Computed values

| Crystal | Symmetry | Case | Theory | E_vac − E_VBM [eV] |
|---|---|---|---|---|
| (011̄2) Ba₃Se₂S surface | P3̄m1 | - | r2SCAN+rVV10 | 4.42 |
| Hg2CdS3 | Imm2 | (010) surface | r²SCAN | 6.04 |
| SrCa4O5 | C2/m | (31-2) surface | r²SCAN | 4.08 |
| (110) Cd₂Sb₂AsI surface | C2/c | - | r2SCAN+rVV10 | 5.04 |